Calculated properties

monoclinic Ni2LaGeN (No. 15), neutral V_N, 30-atom supercell, elemental reference states; PET-OMat-S (machine-learned potential); energy of formation 1.33 eV
tetragonal NiPt3Ti4Ge4 (No. 115), Sb_Ge (4-fold site), substituted fraction x = 1/16; PBEsol; energy of substitution 0.79 eV
(10-10)-oriented trigonal SnIn2Rh2 surface (No. 164), 7.7 Å thick; HSE06 (remark: doubtful: it includes the strain energy of another functional's geometry); surface energy γ 1.37 J m⁻²
monoclinic SnPb6Se4Te3 (No. 8), neutral Se_Pb (site 4 of 6), cell size N_atoms = 42; AM05 (remark: doubtful: the moment doesn't fit the electron count, so bands are partly filled on this k-mesh); net magnetic moment of the simulation cell (spin only) 1.479 μB; maximum spin magnetic moment on a single atom 0.363 μB
tetragonal AlIn2Sc3 (No. 123), Cd_In, substituted fraction x = 1/8; LAK (remark: doubtful: it includes the strain energy of another functional's geometry); energy of substitution 0.43 eV
monoclinic Zn2MgSSe2 (No. 8), I_Se (site 3 of 4), substituted fraction x = 1/8; HSE06; computed max. energy gap near E_F 2.709 eV; computed HOMO-LUMO energy gap ΔE_HL 0.000 eV
monoclinic SnPbSSe (No. 6), sheet, thickness 1 layer; r2SCAN (remark: doubtful: it includes the strain energy of another functional's geometry); E_form -0.52 eV/atom
SnGePb3Si3 (Cm); PET-OMAD-S (machine-learned potential); atomic volume 29.2 A^3/atom